Calculated properties

Within rev-vdW-DF2, InCl3 adsorbed on bare Ir(111) (coverage 0.98 per nm², reacted: split into InCl2 (on Ir) and Cl (on Ir), 1 In-Cl bond opened) (remark: the same calculation in r2SCAN+rVV10 missed its lab check; counts from the monomer, though the vapour can be largely dimers; other products may be lower) is found to have an energy change on reactive adsorption of the gas-phase molecule (negative if exothermic) of -2.68 eV.